First-principles data

When C4H4N6O4 (P21/c) is calculated with r2SCAN+rVV10, the electron effective mass me* at 7° from a is 2.2 mₑ, the electron effective mass along the b axis is 3.6 mₑ and the electron effective mass at 7° from the normal to the ab plane is 5.4 mₑ.

We ran DFT-r2SCAN on Cs3AlGe2O7 (C2/c) and found that its electron effective mass at 18° from the c axis is 0.42 mₑ, its electron effective mass along the b axis is 0.43 mₑ and its CB effective mass me* at 18° from the a* direction is 0.46 mₑ.

We ran r2SCAN+rVV10 on Ba3BiP (P21/c) and found that its electron effective mass at 9° from [101] is 0.34 mₑ, its electron effective mass at 7° from [101̄] is 0.37 mₑ and its electron effective mass along the b axis is 0.59 mₑ.

When C₆H₂N₃Cl₃ (P2₁, #4) is calculated with r2SCAN+rVV10, the electron effective mass perpendicular to the ab plane is 2.8 mₑ, the electron effective mass along the b axis is 11 mₑ and the electron effective mass along [100] is 19 mₑ.

When In(SeO₃)Cl (Pbca, #61) is calculated with r2SCAN+rVV10, the me*[001] is 0.82 mₑ, the electron effective mass along [100] is 1.5 mₑ and the electron effective mass along the b axis is 3.3 mₑ.

When H2TeO4 (Pc) is calculated with r2SCAN+rVV10, the electron effective mass at 6° from the c axis is 0.54 mₑ, the electron effective mass along the b axis is 0.59 mₑ and the CB effective mass me* at 6° from the a* direction is 0.68 mₑ.

We ran r2SCAN+U on Mg2ScWO6 (P1) and found that its electron effective mass at 2° from the c axis is 2.2 mₑ, its electron effective mass at 8° from [11̄0] is 25 mₑ and its electron effective mass at 10° from [111̄] is 42 mₑ.

When La₂ZrTe₅ (Pnma, #62) is calculated with r2SCAN+rVV10, the electron effective mass along the b axis is 0.58 mₑ, the me*[001] is 0.99 mₑ and the electron effective mass along [100] is 1.4 mₑ.

When C₁₀H₁₂ClNO₃S (P1̄, #2) is calculated with r2SCAN+rVV10, the electron effective mass at 6° from [110] is 2.3 mₑ, the electron effective mass at 16° from [11̄1̄] is 7.4 mₑ and the electron effective mass at 15° from the normal to the ab plane is 16 mₑ.

We ran DFT-r2SCAN on Gd(OH)S (P21/m) and found that its electron effective mass along the b axis is 1.7 mₑ, its electron effective mass me* at 8° from a is 2.2 mₑ and its electron effective mass at 8° from the normal to the ab plane is 3.4 mₑ.

When BaBiO₂(NO₃) (Cm, #8) is calculated with DFT-r2SCAN, the electron effective mass along the b axis is 3.5 mₑ, the electron effective mass at 12° from the normal to the ab plane is 5.9 mₑ and the electron effective mass me* at 12° from a is 20 mₑ.

When RbSiAsS₄ (P2₁/m, #11) is calculated with r2SCAN+rVV10, the electron effective mass along the b axis is 0.28 mₑ, the electron effective mass me* at 6° from a is 0.79 mₑ and the electron effective mass at 6° from the normal to the ab plane is 10 mₑ.